DFT results

model 2 of the a-SiO2/a-InGaZnO4 interface with a nearby O vacancy and added F (5.7 Å deep in a-SiO2, measured from interface 2) was studied in r2SCAN (remark: one site in one model; one charge is only metastable; the same calculation in HSE06 missed its lab check), where its thermodynamic transition level ε(+1/0) relative to the valence band maximum of amorphous InGaZnO4 equals 2.92 eV.
Within rev-vdW-DF2, a 3-atom copper cluster supported on α-cristobalite SiO2(101) with Si-H groups at a coverage of 4.9 nm⁻² (prior to any reaction with the substrate) (remark: the same calculation in r2SCAN+rVV10 missed its lab check; rests on an intact structure that is metastable against reacting with the surface; the flat form may be barely stable, or a saddle) is found to have an energy of the heaped or upright form less the flat-lying form of 0.08 eV.
Within rev-vdW-DF2, the elementary step CH3F* → CH3* + F* at the Al/Rh-terminated (110) surface of RhAl (remark: not checked against measurements) is found to have a ΔEr (each adsorbed species calculated separately) of -1.16 eV.
Within optB88-vdW//rev-vdW-DF2, CH adsorbed on Si-terminated tetragonal MoSi2(112) (remark: the same calculation in rev-vdW-DF2 missed its lab check; the surface itself rearranges) is found to have an E_f (vs. CH4(g), H2(g)) of 0.78 eV.
Within rev-vdW-DF2, SiF3_ads on molybdenum (111) is found to have a Bader charge on the adsorbate (net) of -0.90 e, a ΔΦ (after minus before adsorption) at one adsorbate per 1.2 nm² of 0.30 eV and an ω_max of the adsorbate (harmonic) of 627 cm-1.
A C atom (bonded to 3 H and N; C-N 1.45 Å) of intact adsorbed ZrCp(NMe2)3 on bare alpha-Al2O3 (0001) (adsorption density 0.73 nm⁻²) was studied in HSE06 ΔSCF on r2SCAN+rVV10 geometries (remark: not checked against measurements; partly dissociated, with a bond stretched by over 18%; at best metastable, as a reacted form is lower), where its C 1s BE shift vs. C bonded to 3 H and N in ZrCp(NMe2)3(g) equals 0.23 eV.
Within optB86b-vdW on r2SCAN geometries, Si at an interstitial site in tungsten nitride WN (Pm-3m, No. 221) (remark: not checked against measurements) is found to have a dissolution energy of Si, referenced to bulk Si of -0.50 eV.
Within LAK on r2SCAN geometries, a Zn atom (bonded to 4 O; 2.36 Å from the defect) at interstitial H (charge -1; as a hydroxyl; nearest metals Zn at 2.4 Å, Zn at 2.4 Å, Ga at 2.5 Å, In at 2.9 Å and Ga at 2.9 Å) in low-density a-InGaZnO4 model with ρ = 5.53 g·cm⁻³ (remark: such values missed their lab check; a learned potential made the glass; metals trap two of the electrons, and in HSE06 such forms are almost never as stable as charge +1; includes a lasting rearrangement of the glass) is found to have a ⁶⁷Zn quadrupole coupling constant (C_Q) of 30.1 MHz.
an O vacancy with added H near the interface of amorphous Al2O3 on amorphous InGa3Zn2O8 (4.9 Å into the amorphous InGa3Zn2O8 from interface 1) was studied in HISS (remark: one site in one model; a metastable level in HSE06; the passivant doesn't stay bonded at the defect; the same calculation in HSE06 missed its lab check), where its thermodynamic transition level ε(+2/+1) relative to the valence band maximum of amorphous InGa3Zn2O8 equals 2.81 eV.
Substitutional Hg on the Si site in β-Si3N4 (M_tot = 1 μ_B at q = -1, M_tot = 0 μ_B at q = -2) was studied in r2SCAN (remark: such values missed their lab check), where its E(q = -1, Req of q = -2) − E(q = -1, Req of q = -1) equals 0.46 eV, its Huang-Rhys parameter for charge state -1, from the relaxed geometry of charge state -2 equals 5.6, its ħΩ (charge -1, -1/-2 configuration coordinate) equals 62 meV, its E(q = -2, Req of q = -1) − E(q = -2, Req of q = -2) equals 0.50 eV, its Huang-Rhys parameter for charge state -2, from the relaxed geometry of charge state -1 equals 6.0 and its ħΩ (charge -2, -1/-2 configuration coordinate) equals 66 meV.
Within CCSD(T)//PBE0-D3(BJ), the gas-phase reaction PtCl2 → PtCl + Cl (remark: not checked against measurements; spin-orbit coupling is treated only roughly; the program warned about an electronic state) is found to have a reaction enthalpy for bond cleavage at 298 K of 342.4 kJ/mol.
Within r2SCAN+rVV10, a freestanding HfO2 membrane with (100) faces and 8 cation layers, derived from the tetragonal P42/nmc polymorph (2 oxygen per 37 Å² of each face exchanged for 2 fluorine apiece, indices for lattice parameters 3.6, 3.6 and 5.2 Å) (remark: not checked against measurements; it may have no barrier to the lower form; only metastable) is found to have an average cation–F bond length for surface F coordinated to 1 cation of 1.88 angstrom, a ⟨q_Bader⟩ for surface F coordinated by 1 cation of -0.66 e, an average bond length of 3-fold coordinated surface F of 2.29 angstrom, an average Bader charge of 3-fold coordinated surface F of -0.78 e, an average bond length of 3-fold coordinated surface O of 2.08 angstrom and an average Bader charge of 3-fold coordinated surface O of -1.28 e.
Within r2SCAN+rVV10, the reaction La* + 3 F* + 3 HBr(g) → La vacancy + LaBr3(g) + 3 HF(g) at a top La atom (originally bonded to 9 F) on LaF3 (0001) (surface unit cell of 1.33 nm²) (remark: this method missed its lab check on which materials etch) is found to have an overall reaction energy, normalized per atom removed of 6.27 eV.
Within r2SCAN+rVV10, the reaction Al* + 3 F* + 2 CH3SH(g) → Al vacancy + AlF(SCH3)2(g) + 2 HF(g) at a top Al atom (originally bonded to 5 F) on α-AlF3(01-12) at its fivefold site (1.92 nm² cell) (remark: this method missed its lab check on which materials etch) is found to have an overall reaction energy, normalized per atom removed of 7.18 eV.
An O atom (bonded to 3 Ga; 1.99 Å from the defect) at interstitial H (charge +1; as a hydroxyl; nearest metals Ga at 2.5 Å, Ga at 2.7 Å, Ga at 2.8 Å, Ga at 2.8 Å and Ga at 2.8 Å) in glassy Ga2O3 was studied in r2SCAN (remark: such values missed their lab check; a learned potential made the glass), where its C_Q (e²qQ/h) of ¹⁷O equals 4.27 MHz and its asymmetry parameter of the nuclear quadrupole interaction equals 0.61.
CHCHCHCHCCHC_ads on iridium (111) was studied in rev-vdW-DF2, where its Bader charge on the adsorbate (net) equals -0.72 e, its ΔΦ (after minus before adsorption) at one adsorbate per 1.03 nm² equals -1.18 eV and its ω_max of the adsorbate (harmonic) equals 3072 cm-1.
The band of the antisymmetric C-H stretch of CH3 bonded to Si (2 modes per cell) at the reacting site after the step SiH3CH3(g) → SiH2CH3* + H* (at two bonded surface atoms (bare Si and bare Si)) on H/Si(110) (H-capped everywhere but the reacting site) (1.3 nm² supercell) was studied in PBEsol (remark: not checked against measurements; the product may have lower forms), where its IR band intensity per simulation cell (electric field along the surface normal) equals 0.8 km/mol.
Mo-doped monoclinic ZrO2 (P21/c) with 6.25% of cation sites doped and charge-compensating cation vacancies on 3.12% of cation sites (unstressed, disorder represented by a single Zr29Mo2O64 quasirandom cell) was studied in r2SCAN (remark: not checked against measurements), where its energy above the polar orthorhombic phase (Pca2_1) equals -46.5 meV per formula unit.
The reaction NH2* + H2O2 → OOH* + NH3 (surface group's replacement) on amorphous Si2N2O with 1.7 NH2, 3.4 OH and 3.4 NH per nm² (1.18 nm² cell) was studied in transition-state theory on HSE06-D3(BJ)//r2SCAN+rVV10 (remark: not checked against measurements; its edge-sharing tetrahedra may be unusually reactive; one patch of a glass that a learned potential made), where its log10 of the surface reaction rate constant in s⁻¹, starting from the adsorbed state, at 300 °C equals 3.9 and its log10 of the surface reaction rate constant in s⁻¹, starting from the adsorbed state, at 400 °C equals 4.9.
Within r2SCAN with semicore states, an O atom (bonded to 2 In and 2 Ga at 1.88 to 2.19 Å) in amorphous In-Ga oxide (In:Ga = 3:1) (defect-free, quenched sample 4) (remark: such values missed their lab check; a learned potential made the glass) is found to have a C_Q (e²qQ/h) of ¹⁷O of -2.71 MHz.
Pca2₁ HfO2 with 3.12% Mg on cation sites, compensated by vacancies on 1.56% of O sites ((111) film, equibiaxial strain -2%, one SQS realization, cell contents Hf31MgO63) was studied in LDA (remark: not checked against measurements), where its calculated band gap Eg (counting any defect levels) equals 3.74 eV.
Within PBEsol ΔSCF on r2SCAN+rVV10 geometries, a C atom (in C3H9Si; bonded to 3 H and Si; one of 2 alike) of reacted SiMe4 (split into C3H9Si (on Al and N) and CH3 (on Al)) on bare (10-10) face of AlN (adsorption density 1.08 nm⁻²) (remark: not checked against measurements; other products may be lower) is found to have a core-level C 1s binding-energy shift (relative to C bonded to 3 H and Si in gaseous SiMe4) of -0.76 eV.
the titanium nitride TiN (Fm-3m, No. 225) (relaxed [111] tensile loading at a fixed hydrostatic pressure of 8 GPa, with the pressurized crystal as the stress and strain reference) was studied in PBEsol (remark: past the first instability in r2SCAN), where its true stress in tension at 20% strain equals 79.4 GPa, its true stress in tension at 22.5% strain equals 86.9 GPa, its true stress in tension at 25% strain equals 93.8 GPa, its true stress in tension at 27.5% strain equals 100.0 GPa, its true stress in tension at 30% strain equals 105.6 GPa and its true stress in tension at 32.5% strain equals 110.3 GPa.
the surface step cyclo[CCHCHCHCHCH]* → cyclo[CCCHCHCHCH]* + H* on the Si-terminated C54-TiSi2(111) surface was studied in r2SCAN+rVV10//rev-vdW-DF2 (remark: the same calculation in rev-vdW-DF2 missed its lab check), where its intrinsic activation energy of the surface step, from the adsorbed reactant equals 1.33 eV.
Zn adatom on a free-standing 1H-NbS2 monolayer containing a single top-layer S vacancy (transition-state structure for through-plane migration across the sheet) was studied in rev-vdW-DF2, where its sheet distortion energy (E_dist) equals 2.81 eV.
Within r2SCAN+rVV10, a free-standing (101) film of 8 cation layers cut from non-polar orthorhombic (Pbcn) ZrO2 (indexed on a 5.0 × 5.6 × 5.2 Å cell, bare) (remark: not checked against measurements; the Pbcn crystal isn't quite a minimum; the film left that phase as it relaxed, and what it became depends on the search) is found to have a mean nearest-neighbor cation–anion distance in cation layer 1 from the surface (two-face average) of 2.136 angstrom, a mean nearest-neighbor cation–anion distance in cation layer 2 from the surface (two-face average) of 2.155 angstrom, a mean nearest-neighbor cation–anion distance in cation layer 3 from the surface (two-face average) of 2.127 angstrom and a mean nearest-neighbor cation–anion distance in cation layer 4 from the surface (two-face average) of 2.135 angstrom.
Silver on a ruthenium site at an I2-type (0001) stacking fault in Ru (P6_3/mmc, No. 194) was studied in PBEsol on r2SCAN geometries (remark: not checked against measurements; the reference site may not be converged), where its segregation energy at the site closest to the fault plane (negative = bound) equals -0.605 eV.
C15 Au2Na (at the r2SCAN equilibrium geometry) was studied in r2SCAN with spin–orbit coupling + Boltzmann transport with a constant relaxation time (remark: the same calculation in r2SCAN missed its lab check on Hall coefficients for a constant mean free path), where its weak-field ordinary Hall coefficient at 295 K equals -0.573 ×10⁻¹⁰ m³/C.
Si–Ge hydrolysis (cluster: Si(GeH3)3-GeH3, model for: SiGe, reagent and solvent: water) (3 additional explicit water molecules, pure water, direct pathway without an adduct) was studied in PBE0-D3(BJ)/SMD//B3LYP-D4 (remark: this method missed its lab check; no saddle was found, so a constrained structure stands in for it), where its ΔG‡(TS1) from separated reactants for Si–O formation, Si–Ge cleavage and H transfer at 25 °C equals 144.9 kJ/mol.
the gas-phase dissociative ionization e⁻ + B(tBu)Cl2 → BCl2⁺ + tBu + 2 e⁻ was studied in r2SCAN-D4//ωB97X-D3(BJ) (remark: not checked against measurements), where its minimum energy thermochemically required for the reaction at 0 K equals 11.14 eV.
monoclinic (P21/c) HfO2 with Lu on 3.12% of the cation sites and Nb on 3.12% of the cation sites (stress-free, one quasi-random Hf30LuNbO64 cell) was studied in HSE06 on r2SCAN+rVV10 geometries (remark: not checked against measurements), where its top of the occupied states relative to that of the polar Pca2_1 phase, anion-aligned equals 0.03 eV and its E_CBM − E_CBM(polar Pca21 phase), aligned at the anions equals -0.07 eV.
CaZnSi (P63/mmc) (r2SCAN structure) was studied in LAK, where its average carrier speed at the Fermi level equals 4.10 ×10⁵ m/s.